α-cristobalite SiO2(101) with 4.9 single silanols per nm², band of the rock of CH2 bonded to C and Si (mixed with the rock of CH3 bonded to C; rock of CH2 bonded to two C; one mode per cell) at the reacting site after the step O-H* + Si(nPr)Cl3 → O-Si(nPr)Cl2* + HCl, 1.6 nm² cell by r²SCAN+rVV10 (remark: not checked against measurements; the product may have lower forms) -> infrared intensity (per cell, field normal to the surface) 0.9 km/mol
otherwise H-covered Si(110), band of the symmetric Si-Cl stretch of Cl bonded to Si (mixed with the Si-Si stretch of Si bonded to three Cl and Si; one mode per cell) at the reacting site after the step SiHCl3(g) → SiCl3* + H* (at two bonded surface atoms (bare Si and bare Si)), 1.3 nm² cell by PBEsol (remark: not checked against measurements; the product may have lower forms) -> infrared intensity (per cell, field normal to the surface) 35 km/mol